Computed values

r2SCAN+U predicts that CsNiPdF5 (Imma) has an electric field gradient Vzz at Cs of 8.60 ×10²¹ V/m², an asymmetry parameter of the electric field gradient at Cs of 0.35, a Cs NQCC (absolute value) of 0.713 MHz, a maximum cesium nuclear quadrupole resonance (NQR) frequency of 0.151 MHz, an electric field gradient Vzz at Ni of -1.55 ×10²¹ V/m² and an asymmetry parameter of the electric field gradient at Ni of 0.38.